{"formula": "ZrFeSb", "sg": "P63mc", "case": "(11-20) surface, 8.6 Å film", "xc": "MS0", "remark": "doubtful: it includes the strain energy of another functional's geometry", "E_surf [J/m2]": 1.42}
{"formula": "rhombohedral Ag-Cu compound Ag2Cu3", "sg": "R-3m", "case": "(10-11) face, 7.0 Å film", "xc": "PET-OMat-S (machine-learned potential)", "E_surf [J/m2]": 1.04}
{"formula": "orthorhombic nickel tin arsenide Ni2SnAs", "sg": "Pmmn", "case": "(001) face, 6.5 Å film", "xc": "LDA", "remark": "doubtful: it includes the strain energy of another functional's geometry", "E_surf [J/m2]": 1.14}
{"formula": "monoclinic Nb2O2F3", "sg": "C2/c", "case": "(001) face, 10.7 Å film", "xc": "r²SCAN", "E_surf [J/m2]": 1.03}